Computed values

r²SCAN gives CeSm2ErN4 (P2/m) a net magnetization M excluding the 4f moments of samarium and erbium of 0.00 μB per formula unit.